DFT results

According to PBEsol, tetragonal PdRuTi4 in P4/mmm ((001)-plane biaxial strain: -3%, cell clamped out of plane) has a calculated E_gap of 0.00 eV.